Relaxed structures from a DFT study of As on Ga's site at the Ga core of the 30° Shockley partial in GaP (F-43m)

They can include metastable forms and reference structures, such as a clean host or a free molecule. Learned potentials proposed many of the starting structures, and made any amorphous part.

The defect in the perfect supercell (AsGa287P288, charge -1), relaxed in r2SCAN:
576
Lattice="20.0321 -18.8864 0 20.0321 18.8864 0 0 0 15.4207" pbc="T T T"
P 20.031 -16.525 -0.001
Ga 22.257 -15.739 0
P 15.579 -13.375 -0.001
P 22.255 -13.378 0.001
Ga 17.805 -12.59 0
Ga 24.48 -12.592 0.001
P 11.128 -10.228 -0.001
P 17.805 -10.229 0
P 24.479 -10.232 0.003
Ga 13.354 -9.442 -0.001
Ga 20.03 -9.443 0
Ga 26.704 -9.445 0.003
P 13.354 -7.082 -0.001
P 20.028 -7.083 0.001
P 26.683 -7.084 0.015
Ga 8.904 -6.295 -0.001
Ga 15.579 -6.296 0
Ga 22.253 -6.296 0.002
Ga 28.899 -6.295 0.019
P 8.903 -3.934 -0.001
P 15.58 -3.935 0
P 22.257 -3.935 0.001
P 28.933 -3.934 0
Ga 4.452 -3.147 -0.001
Ga 11.129 -3.148 0
Ga 17.806 -3.15 0.001
Ga 24.483 -3.148 0.001
Ga 31.149 -3.118 0.013
P 4.451 -0.787 -0.001
P 11.129 -0.787 0
P 17.807 -0.789 0.001
P 24.483 -0.787 0
P 31.154 -0.764 0.009
Ga 0 0 0
Ga 6.677 -0.001 0
Ga 13.355 -0.001 0
Ga 20.032 -0.001 0
Ga 26.709 0.001 0
Ga 33.387 0.005 -0.001
P 6.676 2.359 0
P 13.356 2.359 0.001
P 20.033 2.36 0.001
P 26.709 2.362 -0.001
P 33.386 2.366 -0.001
Ga 8.903 3.145 0.001
Ga 15.582 3.143 0.001
Ga 22.258 3.147 0
Ga 28.933 3.153 -0.001
Ga 35.612 3.151 -0.001
P 8.901 5.505 0.001
P 15.583 5.502 0.003
P 22.258 5.508 0
P 28.934 5.513 -0.002
Ga 11.128 6.29 0.003
Ga 17.807 6.293 0.001
Ga 24.484 6.296 -0.001
Ga 31.16 6.297 -0.001
P 11.128 8.651 0.002
P 17.809 8.654 0.001
P 24.484 8.657 -0.001
Ga 13.365 9.404 0.015
Ga 20.034 9.443 0
Ga 26.709 9.445 -0.001
P 20.037 11.803 0
P 26.71 11.805 -0.001
Ga 15.614 12.591 0.013
Ga 22.262 12.591 -0.001
P 22.259 14.952 -0.001
Ga 17.808 15.739 -0.001
P 13.43 11.744 0.109
Ga 18.917 -15.739 1.927
P 18.916 -13.378 1.927
P 25.596 -13.378 1.929
Ga 14.466 -12.589 1.927
Ga 21.142 -12.591 1.928
P 14.466 -10.228 1.927
P 21.141 -10.231 1.929
P 27.821 -10.231 1.929
Ga 10.015 -9.442 1.926
Ga 16.691 -9.443 1.927
Ga 23.366 -9.444 1.93
P 10.016 -7.081 1.926
P 16.691 -7.082 1.928
P 23.355 -7.084 1.935
P 30.046 -7.084 1.927
Ga 12.241 -6.295 1.926
Ga 18.916 -6.296 1.928
Ga 25.576 -6.297 1.938
Ga 32.273 -6.298 1.947
P 5.565 -3.933 1.926
P 12.241 -3.934 1.927
P 18.919 -3.936 1.928
P 25.593 -3.935 1.93
P 32.273 -3.935 1.923
Ga 7.79 -3.147 1.927
Ga 14.467 -3.148 1.928
Ga 21.145 -3.149 1.929
Ga 27.82 -3.147 1.928
Ga 34.5 -3.148 1.926
P 1.114 -0.786 1.927
P 7.79 -0.787 1.928
P 14.468 -0.788 1.928
P 21.145 -0.788 1.928
P 27.821 -0.784 1.929
P 34.499 -0.787 1.926
Ga 3.339 0.001 1.927
Ga 10.016 -0.001 1.928
Ga 16.695 -0.003 1.928
Ga 23.371 -0.001 1.928
Ga 30.043 0.016 1.934
Ga 36.725 0 1.926
P 3.338 2.362 1.927
P 10.016 2.359 1.929
P 16.695 2.357 1.929
P 23.371 2.36 1.927
P 30.044 2.374 1.931
P 36.724 2.361 1.926
Ga 5.564 3.148 1.928
Ga 12.242 3.144 1.929
Ga 18.92 3.146 1.928
Ga 25.597 3.148 1.927
Ga 32.272 3.152 1.927
P 12.244 5.504 1.93
P 18.921 5.506 1.928
P 25.597 5.509 1.927
P 32.273 5.512 1.927
Ga 7.79 6.295 1.928
Ga 14.476 6.276 1.939
Ga 21.146 6.295 1.928
Ga 27.821 6.298 1.926
P 14.478 8.63 1.941
P 21.147 8.655 1.927
P 27.822 8.659 1.926
Ga 10.016 9.441 1.929
Ga 16.698 9.438 1.93
Ga 23.372 9.443 1.927
P 16.717 11.801 1.939
P 23.374 11.805 1.927
Ga 18.937 12.589 1.936
Ga 25.598 12.592 1.926
P 18.922 14.951 1.927
Ga 21.146 15.739 1.926
P 20.031 -16.526 3.854
Ga 22.257 -15.739 3.855
P 15.578 -13.378 3.854
P 22.257 -13.378 3.855
Ga 17.804 -12.591 3.855
Ga 24.483 -12.591 3.856
P 11.128 -10.228 3.854
P 17.803 -10.23 3.855
P 24.482 -10.23 3.857
Ga 13.353 -9.442 3.854
Ga 20.029 -9.444 3.856
Ga 26.708 -9.443 3.857
P 13.353 -7.082 3.854
P 20.024 -7.083 3.858
P 26.706 -7.082 3.857
Ga 8.905 -6.294 3.854
Ga 15.578 -6.296 3.855
Ga 22.248 -6.296 3.861
Ga 28.933 -6.296 3.857
P 8.903 -3.934 3.854
P 15.58 -3.935 3.855
P 22.256 -3.935 3.857
P 28.935 -3.935 3.854
P 35.613 -3.935 3.853
Ga 17.806 -3.15 3.855
Ga 4.453 -3.147 3.854
Ga 11.129 -3.148 3.855
Ga 24.482 -3.147 3.857
Ga 31.161 -3.147 3.853
P 4.452 -0.786 3.855
P 11.129 -0.788 3.856
P 17.807 -0.79 3.855
P 24.482 -0.786 3.856
P 31.159 -0.785 3.854
P 37.838 -0.787 3.854
Ga -0.001 0 3.854
Ga 6.678 0.001 3.855
Ga 13.355 -0.002 3.856
Ga 20.032 -0.001 3.855
Ga 26.707 0.001 3.856
Ga 33.385 0 3.854
P 6.678 2.361 3.856
P 13.356 2.358 3.857
P 20.033 2.359 3.855
P 26.708 2.363 3.855
P 33.385 2.362 3.854
Ga 8.903 3.148 3.856
Ga 15.584 3.138 3.86
Ga 22.258 3.147 3.855
Ga 35.611 3.148 3.854
Ga 28.932 3.156 3.857
P 8.904 5.508 3.856
P 15.587 5.495 3.864
P 22.259 5.508 3.855
P 28.932 5.515 3.855
Ga 11.13 6.294 3.856
Ga 17.809 6.292 3.858
Ga 24.484 6.296 3.854
Ga 31.159 6.298 3.854
P 11.13 8.655 3.857
P 17.81 8.653 3.857
P 24.485 8.657 3.853
Ga 13.357 9.439 3.856
Ga 20.036 9.442 3.857
Ga 26.709 9.446 3.853
P 13.357 11.801 3.864
P 20.045 11.802 3.861
P 26.712 11.806 3.853
Ga 15.584 12.59 3.854
Ga 22.267 12.591 3.857
P 22.26 14.952 3.854
Ga 17.807 15.738 3.853
Ga 18.917 -15.738 5.782
P 18.917 -13.378 5.782
P 25.596 -13.377 5.784
Ga 14.465 -12.59 5.782
Ga 21.143 -12.591 5.783
P 14.465 -10.23 5.782
P 21.143 -10.23 5.783
P 27.822 -10.23 5.784
Ga 10.015 -9.441 5.781
Ga 16.69 -9.443 5.782
Ga 23.369 -9.443 5.784
P 10.016 -7.08 5.782
P 16.687 -7.083 5.783
P 23.367 -7.082 5.784
P 30.048 -7.082 5.784
Ga 12.241 -6.295 5.782
Ga 18.911 -6.296 5.783
Ga 25.595 -6.296 5.784
Ga 32.277 -6.298 5.784
P 5.566 -3.933 5.782
P 12.241 -3.934 5.783
P 18.917 -3.936 5.784
P 25.596 -3.935 5.783
P 32.274 -3.935 5.78
Ga 7.791 -3.146 5.782
Ga 14.467 -3.149 5.783
Ga 21.143 -3.148 5.784
Ga 27.822 -3.148 5.783
Ga 34.499 -3.149 5.781
P 1.113 -0.787 5.782
P 7.791 -0.786 5.782
P 14.468 -0.789 5.784
P 21.144 -0.787 5.783
P 27.821 -0.787 5.782
P 34.499 -0.787 5.781
Ga 3.338 0.001 5.782
Ga 10.017 0.001 5.783
Ga 16.696 -0.007 5.784
Ga 23.369 0.001 5.783
Ga 30.047 0.001 5.781
Ga 36.724 0 5.781
P 3.338 2.362 5.782
P 10.017 2.361 5.783
P 16.698 2.351 5.785
P 23.37 2.361 5.783
P 30.046 2.364 5.781
P 36.724 2.361 5.781
Ga 5.564 3.149 5.783
Ga 12.243 3.147 5.784
Ga 18.922 3.144 5.784
Ga 25.595 3.149 5.782
Ga 32.272 3.149 5.781
P 12.243 5.507 5.784
P 18.924 5.505 5.784
P 25.596 5.511 5.782
P 32.272 5.51 5.781
Ga 7.791 6.296 5.784
Ga 14.471 6.291 5.785
Ga 21.148 6.293 5.783
Ga 27.819 6.303 5.781
P 14.47 8.653 5.785
P 21.15 8.654 5.782
P 27.821 8.662 5.781
Ga 10.017 9.443 5.784
Ga 16.696 9.442 5.783
Ga 23.374 9.443 5.782
P 16.697 11.803 5.782
P 23.381 11.804 5.782
Ga 18.924 12.59 5.782
Ga 25.603 12.593 5.782
P 18.921 14.951 5.781
Ga 21.146 15.739 5.781
P 20.031 -16.525 7.709
Ga 22.257 -15.738 7.71
P 15.578 -13.377 7.709
P 22.257 -13.377 7.71
Ga 17.804 -12.591 7.709
Ga 24.483 -12.591 7.711
P 11.127 -10.228 7.709
P 17.804 -10.23 7.71
P 24.483 -10.23 7.711
Ga 13.353 -9.442 7.709
Ga 20.029 -9.444 7.71
Ga 26.709 -9.443 7.712
P 13.352 -7.082 7.71
P 20.025 -7.083 7.708
P 26.707 -7.082 7.712
Ga 8.905 -6.294 7.71
Ga 15.578 -6.296 7.711
Ga 22.248 -6.296 7.707
Ga 28.934 -6.296 7.712
P 8.903 -3.934 7.71
P 15.58 -3.935 7.711
P 22.256 -3.935 7.71
P 28.935 -3.934 7.711
P 35.614 -3.935 7.709
Ga 17.806 -3.15 7.712
Ga 4.453 -3.147 7.709
Ga 11.129 -3.148 7.71
Ga 24.482 -3.147 7.71
Ga 31.16 -3.145 7.707
P 4.452 -0.786 7.709
P 11.13 -0.787 7.71
P 17.808 -0.791 7.712
P 24.482 -0.786 7.71
P 31.158 -0.783 7.708
P 37.838 -0.787 7.709
Ga 0 0 7.709
Ga 6.678 0.001 7.71
Ga 13.355 -0.001 7.711
Ga 20.032 -0.001 7.712
Ga 26.707 0.002 7.709
Ga 33.385 0.001 7.709
P 6.678 2.362 7.71
P 13.356 2.359 7.711
P 20.034 2.359 7.712
P 26.708 2.363 7.708
P 33.385 2.362 7.708
Ga 8.904 3.148 7.711
Ga 15.584 3.14 7.709
Ga 22.259 3.147 7.711
Ga 35.611 3.148 7.709
Ga 28.931 3.158 7.704
P 8.904 5.509 7.712
P 15.586 5.498 7.707
P 22.259 5.508 7.711
P 28.932 5.517 7.706
Ga 11.13 6.295 7.712
Ga 17.809 6.293 7.71
Ga 24.484 6.296 7.71
Ga 31.159 6.298 7.708
P 11.13 8.656 7.713
P 17.811 8.654 7.71
P 24.485 8.657 7.71
Ga 13.357 9.44 7.713
Ga 20.036 9.442 7.709
Ga 26.71 9.446 7.71
P 13.358 11.802 7.705
P 20.046 11.803 7.703
P 26.712 11.806 7.71
Ga 15.584 12.59 7.711
Ga 22.267 12.591 7.706
P 22.26 14.952 7.708
Ga 17.808 15.738 7.709
Ga 18.917 -15.738 9.637
P 18.917 -13.378 9.637
P 25.596 -13.377 9.639
Ga 14.466 -12.588 9.636
Ga 21.142 -12.591 9.637
P 14.466 -10.228 9.637
P 21.141 -10.231 9.638
P 27.822 -10.23 9.64
Ga 10.015 -9.442 9.637
Ga 16.691 -9.443 9.637
Ga 23.367 -9.444 9.638
P 10.016 -7.081 9.638
P 16.691 -7.082 9.638
P 23.356 -7.083 9.634
P 30.047 -7.082 9.642
Ga 12.241 -6.295 9.638
Ga 18.917 -6.296 9.638
Ga 25.578 -6.297 9.631
Ga 32.273 -6.293 9.62
P 5.565 -3.933 9.637
P 12.242 -3.934 9.638
P 18.919 -3.936 9.639
P 25.593 -3.935 9.637
P 32.274 -3.931 9.636
Ga 7.79 -3.147 9.637
Ga 14.467 -3.148 9.638
Ga 21.145 -3.149 9.639
Ga 27.82 -3.146 9.637
Ga 34.501 -3.147 9.635
P 1.114 -0.786 9.636
P 7.79 -0.787 9.637
P 14.468 -0.788 9.639
P 21.145 -0.788 9.639
P 27.821 -0.784 9.635
P 34.499 -0.785 9.636
Ga 3.339 0.001 9.637
Ga 10.016 -0.001 9.638
Ga 16.695 -0.003 9.639
Ga 23.371 -0.001 9.639
Ga 30.041 0.02 9.627
Ga 36.725 0.001 9.636
P 3.339 2.362 9.637
P 10.016 2.36 9.638
P 16.695 2.357 9.639
P 23.372 2.36 9.638
P 30.043 2.377 9.63
P 36.724 2.362 9.636
Ga 5.564 3.149 9.638
Ga 12.243 3.146 9.639
Ga 18.921 3.146 9.639
Ga 25.597 3.148 9.637
Ga 32.272 3.152 9.635
P 12.244 5.505 9.639
P 18.921 5.507 9.638
P 25.597 5.509 9.637
P 32.272 5.513 9.636
Ga 7.791 6.295 9.639
Ga 14.475 6.281 9.632
Ga 21.147 6.295 9.638
Ga 27.821 6.298 9.636
P 14.477 8.638 9.63
P 21.147 8.656 9.637
P 27.822 8.659 9.637
Ga 10.017 9.443 9.64
Ga 16.699 9.44 9.637
Ga 23.372 9.444 9.637
P 16.718 11.802 9.627
P 23.374 11.805 9.637
Ga 18.938 12.59 9.629
Ga 25.598 12.592 9.637
P 18.924 14.952 9.636
Ga 21.147 15.74 9.636
Ga 31.146 -3.111 11.542
P 13.43 11.758 11.465
P 20.032 -16.524 11.564
Ga 22.257 -15.739 11.565
P 15.579 -13.374 11.564
P 22.256 -13.378 11.565
Ga 17.805 -12.59 11.565
Ga 24.481 -12.592 11.566
P 11.128 -10.228 11.564
P 17.805 -10.229 11.565
P 24.48 -10.232 11.566
Ga 13.354 -9.442 11.565
Ga 20.03 -9.443 11.566
Ga 26.706 -9.445 11.567
P 13.354 -7.082 11.565
P 20.029 -7.083 11.566
P 26.684 -7.083 11.555
Ga 8.903 -6.295 11.565
Ga 15.579 -6.296 11.566
Ga 22.253 -6.296 11.566
Ga 28.901 -6.294 11.551
P 8.903 -3.934 11.565
P 15.58 -3.935 11.566
P 22.257 -3.935 11.566
P 28.932 -3.932 11.565
P 35.616 -3.931 11.563
Ga 4.452 -3.147 11.565
Ga 11.129 -3.148 11.565
Ga 17.806 -3.15 11.566
Ga 24.483 -3.148 11.566
P 4.451 -0.787 11.565
P 11.129 -0.787 11.566
P 17.807 -0.789 11.566
P 24.484 -0.787 11.566
P 31.152 -0.758 11.55
P 37.84 -0.784 11.564
Ga 0.001 0.001 11.563
Ga 6.677 0 11.565
Ga 13.355 -0.001 11.566
Ga 20.033 -0.001 11.566
Ga 26.709 0.001 11.564
Ga 33.386 0.006 11.563
P 6.677 2.36 11.566
P 13.356 2.359 11.566
P 20.033 2.36 11.566
P 26.709 2.362 11.565
P 33.386 2.366 11.562
Ga 8.903 3.146 11.566
Ga 15.582 3.143 11.567
Ga 22.259 3.148 11.566
Ga 28.933 3.153 11.564
Ga 35.612 3.152 11.563
P 8.902 5.506 11.567
P 15.584 5.503 11.566
P 22.259 5.508 11.566
P 28.934 5.513 11.564
Ga 11.129 6.292 11.566
Ga 17.808 6.293 11.566
Ga 24.484 6.296 11.565
Ga 31.16 6.298 11.564
P 11.129 8.654 11.569
P 17.809 8.654 11.566
P 24.484 8.657 11.565
Ga 13.363 9.413 11.557
Ga 20.035 9.443 11.565
Ga 26.709 9.445 11.564
P 20.038 11.804 11.564
P 26.71 11.806 11.565
Ga 15.618 12.595 11.553
Ga 22.262 12.591 11.565
P 22.259 14.952 11.564
Ga 17.81 15.741 11.563
Ga 18.923 -15.732 13.492
P 18.92 -13.373 13.492
P 25.586 -13.388 13.494
Ga 14.466 -12.589 13.492
Ga 21.145 -12.588 13.493
P 27.804 -10.252 13.495
P 14.466 -10.229 13.492
P 21.144 -10.228 13.494
Ga 10.015 -9.442 13.492
Ga 16.692 -9.443 13.493
Ga 23.369 -9.443 13.494
P 10.016 -7.081 13.492
P 16.691 -7.082 13.493
P 23.366 -7.082 13.495
P 29.899 -7.135 13.497
Ga 12.241 -6.295 13.492
Ga 18.916 -6.296 13.494
Ga 25.592 -6.296 13.495
As 32.278 -6.295 13.495
P 5.565 -3.934 13.492
P 12.242 -3.934 13.493
P 18.919 -3.936 13.494
P 25.595 -3.935 13.494
P 32.274 -3.775 13.482
Ga 7.79 -3.147 13.492
Ga 14.467 -3.148 13.493
Ga 21.145 -3.149 13.494
Ga 27.821 -3.147 13.493
Ga 34.522 -3.116 13.489
P 1.112 -0.788 13.492
P 7.79 -0.787 13.493
P 14.468 -0.788 13.494
P 21.145 -0.788 13.494
P 27.822 -0.785 13.492
P 34.513 -0.762 13.491
Ga 3.336 -0.002 13.492
Ga 10.016 0 13.493
Ga 16.695 -0.003 13.494
Ga 23.372 -0.001 13.493
Ga 30.047 0.005 13.492
Ga 36.735 0.017 13.492
P 3.334 2.357 13.493
P 10.016 2.36 13.494
P 16.695 2.357 13.494
P 23.371 2.36 13.493
P 30.046 2.366 13.492
P 36.73 2.374 13.492
Ga 5.559 3.141 13.493
Ga 12.242 3.146 13.494
Ga 18.921 3.146 13.494
Ga 25.597 3.148 13.492
Ga 32.273 3.15 13.491
P 12.243 5.506 13.495
P 18.921 5.507 13.494
P 25.596 5.51 13.492
P 32.273 5.511 13.492
Ga 7.778 6.28 13.494
Ga 14.472 6.287 13.494
Ga 21.146 6.295 13.493
Ga 27.821 6.299 13.492
P 14.472 8.647 13.495
P 21.147 8.656 13.493
P 27.822 8.659 13.492
Ga 9.995 9.412 13.496
Ga 16.698 9.439 13.493
Ga 23.372 9.443 13.492
P 16.702 11.802 13.493
P 23.374 11.804 13.492
Ga 18.926 12.589 13.493
Ga 25.598 12.592 13.492
P 18.92 14.951 13.492
Ga 21.145 15.738 13.492
P 35.613 -3.935 15.418
P 37.84 -0.786 15.419
